Computed values

Formula & Space group & Case & Functional & Remark & Principal ⁴³Ca hyperfine value (smallest in size) [MHz] & Principal ⁴³Ca hyperfine value (middle in size) [MHz] & Principal ⁴³Ca hyperfine value (largest in size) [MHz] \\
\hline
α-Al2O3 & R-3c & Ca on Al's site next to La on Al's site, charge 0, spin 1/2, about C1 symmetry, nucleus: Ca with 6 O at 2.03 to 2.47 Å, part of the defect, 2.47 Å from the atom with the most spin & HSE06 & the isotropic part lacks core polarization & 3.68 & 4.25 & 4.43 \\